According to DFT (r2SCAN), interstitial nickel atom at a 90° Shockley partial dislocation in silicon (Fd-3m, No. 227) (Burgers vector 1/6⟨112⟩, line along ⟨110⟩, glide plane (111), core structure: glide set, with the double-period reconstruction, one defect per 15.4 Å of line) (remark: this method missed its lab check) has a dislocation binding energy for a Fermi level 0.07 eV above the valence band maximum, positive if attractive of 0.63 eV and a dislocation binding energy for a Fermi level 0.59 eV above the valence band maximum, positive if attractive of 0.63 eV.